{"formula": "rhombohedral Nb6V7", "sg": "R-3m, No. 166", "xc": "DFT (r2SCAN)", "magnetic moment [μB/atom]": 0.00}
{"formula": "spinel CdFe2O4(311) slab", "sg": "Fd-3m, No. 227", "xc": "r²SCAN+U+rVV10", "ionization potential [eV]": 5.33}